Simulation summary

Crystal  Space group  System  Method  Remark  Result
Cd$_{2}$ZnS$_{2}$Se  #156  pressurized to 1.5 GPa  Stillinger-Weber (force field)  -  atomic volume 23.5 Å³/atom
Mg$_{4}$Zn$_{4}$S$_{7}$Se  #156  -  PBEsol+D3(BJ)  doubtful: it includes the strain energy of another functional's geometry  formation energy from the elements -1.11 eV/atom